- disordered RuO2 layer on Ru(0001), with 3.8 OH per nm² (a model of ruthenium's native oxide) versus amorphous SiO2 with 4.1 OH per nm², initial uptake of tricarbonyl(trimethylenemethane)ruthenium after the inhibitor acetic acid (100 Pa; a layer with a one-molecule gap in each cell wherever it stays), precursor pressure of 10 Pa: transition-state theory on rev-vdW-DF2//r2SCAN+rVV10 (no better than guessing on published processes) (remark: this method missed its lab check on sticking probabilities; first steps on ideal surfaces, not a film's selectivity; one patch of a glass that a learned potential made; the limits are for a further step that takes 1 s or no time; the reference surface relaxed to a lower form; the slab has a lower form; this approach missed its lab check on selectivity; uptake on oxidised Ru is rough) lower limit of log10 of the uptake rate on oxidised Ru over that on SiO2 (150 °C) -2.1, upper limit of log10 of the uptake rate on oxidised Ru over that on SiO2 (150 °C) 3.4